First-principles data

According to r2SCAN+Gutzwiller, Ta₂WRe (space group Fm3̄m) has a DFT+Gutzwiller mass renormalization of 1.03 and an RMS local magnetic moment along one axis on the most magnetic site (Gutzwiller approximation) of 1.654 Bohr magnetons.